Simulation summary

Formula	Space group	Functional	Result
kyawthuite (BiSbO$_4$)	-	r2SCAN	bulk elastic modulus 99 GPa
FePdBr5	C2/c	r2SCAN+U+rVV10 shifted to the HSE06 gap	b-axis refractive index at 589 nm 2.48; refractive index for 589 nm light polarised at an angle of 13° to the a-axis 2.95; refractive index at 589 nm at 13° to the c axis 3.47
NaCa$_2$GaCl$_6$	R3	r2SCAN+rVV10	avg. Bader vol. (Na) 9.6 Å3; avg. Bader vol. (Ca) 13.1 Å3; avg. Bader vol. (Ga) 24.7 Å3; avg. Bader vol. (Cl) 34.5 Å3
Sc$_{11}$Ni$_4$Ga$_9$	Cmmm	r2SCAN	number of 3d electrons per scandium atom in filled states 1.9; mean energy of the filled scandium 3d states measured from the Fermi level -1.99 eV; number of 3d electrons per nickel atom in filled states 8.8; mean energy of the filled nickel 3d states measured from the Fermi level -2.34 eV; number of 4s electrons per gallium atom in filled states 1.2; mean energy of the filled gallium 4s states measured from the Fermi level -6.68 eV